First-principles data

GGA-PBEsol predicts that MoIr2Co [Ama2] (+2% uniaxial strain along [100]) has a computed band gap of 0.0 eV. N12-SX gives orthorhombic AgH4Tl3 [Imm2] a computed band gap of 0.3 eV.